Computed values

Formula & System & Functional & Average DOS within approximately ±0.2 eV of the Fermi level [states/eV per atom] \\
\hline
platinum silicide & thin film exposing the (100) face, ~8 Å thick & rev-vdW-DF2 & 0.362 \\